Simulation summary

Within HSE06, NaLi7Mg4Cd4Bi8 [I-4m2] (remark: without spin-orbit coupling) is found to have a theoretical energy gap of 0.28 eV.